Computed values

* orthorhombic lithium hafnium fluoride Li4HfF8(010) surface (Pnma): DFT-r2SCAN γ_surf 0.56 J m⁻²
* columbite-type NiV2O6: a test of r²SCAN+U's magnetic order (no splitting calculated) HSE06 mean altermagnetic band splitting 0.000 eV
* rhombohedral bismuth nickel scandium oxide BiNi2ScO6 (R3): r²SCAN+U formation energy -1.79 eV/atom
* perovskite CaSnO3(100) surface: DFT-r2SCAN γ_surf 1.49 J m⁻²
* rhombohedral Rb7TlGe7SiTe12 (R3): r²SCAN+rVV10 magnetization M 0.00 Bohr magnetons per atom
* cubic chromium germanide CrGe (P2_13), double counting: fixed, bands: r2scan, kelvin: 600: r²SCAN+DMFT at 600 K with a fixed double counting, paramagnetic charge gap of the paramagnetic DMFT solution 0.0 eV, long-time μ_loc (DMFT) 1.48 μB, DMFT local moment μ_loc (instantaneous) 2.52 μB
* SrGaS3 (C2): DFT-r2SCAN formation energy -1.39 eV/atom
* monoclinic nickel iron fluoride Ni2FeF7 (C2/c): r²SCAN+U maximum local magnetic moment 4.05 μB, saturation magnetisation μ_0M_s 0.00 T, energetic preference for ferromagnetism over the lowest-lying alternative ordering -51 meV per magnetic atom
* monoclinic LaNiInRuO6 (P2_1/c): r²SCAN+U formation energy -2.01 eV/atom
* orthorhombic tin germanide Sn3Ge (Pmma): DFT-r2SCAN formation energy 0.04 eV/atom
* monoclinic La2Si2O7 (C2/c): DFT-HSE06 magnetization M 0.00 Bohr magnetons per atom
* tetragonal Si3As16 (I-42d): DFT-r2SCAN calculated E_gap 2.10 eV
* monoclinic platinum silicide Pt4Si (C2/m): DFT-r2SCAN magnetization M 0.00 Bohr magnetons per atom
* Hf5B2 (Cmc21): DFT-r2SCAN theoretical density 12.78 g/cc, energy relative to the most stable decomposition products 8 meV per atom, cohesive energy E_c 6.76 eV/atom, Fermi-level density of states 0.38 per eV per atom
* tetragonal titanium vanadium nitride Ti4VN4 (I4/m), compare: mixture: LDA against the same mixture relaxed again LDA decomposition energy (compound minus competing-phase mixture) 31 meV per atom
* CsLiMgH4 (P63mc): DFT-r2SCAN formation energy -0.35 eV/atom
* hexagonal Sr-Zn-Sn compound SrZnSn (P6_3/mmc): DFT-r2SCAN theoretical density 5.33 g/cc, cohesive energy E_c 2.80 eV/atom, Fermi-level density of states 0.127 per eV per atom
* hexagonal FeOF (P-6m2): r²SCAN+U magnetization M 0.00 Bohr magnetons per atom
* Pb5Ti6SnO18 (P4mm): r²SCAN+rVV10 formation energy -2.58 eV/atom
* orthorhombic titanium molybdenum manganese silicide TiMoMn2Si2 (Pmc2_1): DFT-r2SCAN theoretical density 6.38 g/cc, energy relative to the most stable decomposition products -11 meV per atom, cohesive energy E_c 4.87 eV/atom, Fermi-level density of states 0.41 per eV per atom
* Sn2SiO6 (P42/mnm): r²SCAN+rVV10 volume per atom 10.4 Å3/atom
* rhombohedral Mo2SiO5 (R32): DFT-r2SCAN calculated E_gap 0.00 eV
* KMn4F12 (R-3): r²SCAN+U magnetization M 1.00 Bohr magnetons per atom
* α-V2O5(001) surface (Pmmn): r²SCAN+rVV10 IP 9.02 eV